First-principles data

a free-standing (101) film of 6 cation layers cut from tetragonal (P42/nmc) Hf0.5Zr0.5O2, indexed on a 3.6 × 3.6 × 5.2 Å cell, Hf and Zr in alternate planes, bare, doped with 1 Ba for Hf and 1 O vacancy per 45 Å² cell, dopants in the second cation layer by PBEsol on r²SCAN+rVV10 geometries (remark: the same calculation in r2SCAN+rVV10 missed its lab check; the doped film is only metastable; includes the doped film's leaving its phase with the dopants in the middle) → ΔE(Ba, middle → segregated site), negative if favorable -0.217 eV per Ba